First-principles data

r2SCAN meta-GGA gives Na15Sn4 (I-43d) a shortest Na–Sn bond length of 3.20 Å and a shortest Na–Na distance of 3.29 Å.
r²SCAN shifted to the HSE06 gap gives RbPuO3Cl (P21/m) a refractive index at 28° from [001] at a wavelength of 589 nm of 1.95, a real part of the refractive index at 589 nm with the electric field 43° off the a axis of 1.98 and a refractive index at 589 nm for light polarized at 5° to b of 2.12.
r²SCAN+rVV10 gives CsNdZnTe3 (Cmcm) an a-axis hole mass m_h,a of 0.19 m0, an effective mass of holes in the b direction of 2.0 m0 and a hole effective mass along [001] of 2.1 m0.
r2SCAN meta-GGA predicts that TiV (P21/m) has a N_3d(E_F) of Ti in states/(eV·Ti atom) of 1.00 and a N_3d(E_F) of V in states/(eV·V atom) of 0.78.
HSE06 hybrid DFT gives Tb2GeBr2 (P-3m1) (remark: 4f levels left out) a calculated direct band gap of 0.84 eV.
r²SCAN+rVV10 predicts that ordered Cs0.5K1.5S (P-4m2) has a valence-band separation E_v1 − E_v2 of 0.11 eV.
r²SCAN+U gives Na2MgNiF6 (P21/c) an average Bader volume of Na of 8.0 Å3, an average Bader volume of Mg of 4.4 Å3, an average Bader volume of Ni of 8.6 Å3 and an average Bader volume of F of 13.8 Å3.
r2SCAN meta-GGA gives RbTaV2O8 (Pnma) a bulk modulus divided by modulus of rigidity of 1.77, a longitudinal wave velocity of 3.51 km/s, a shear sound velocity of 1.99 km/s, a Debye-averaged speed of sound of 2.21 km/s, a Debye temperature (Θ_D) of 263 K and a minimum lattice thermal conductivity κ_min of 0.66 W/(m·K).